Computed values

r2SCAN+rVV10 run on Mg2PbMnO6 (R3, #146), neutral V_Mg (site 2 of 2), 40-atom cell finished: net spin magnetisation per cell = 10 Bohr magnetons, largest on-site spin moment = 2.579 Bohr magnetons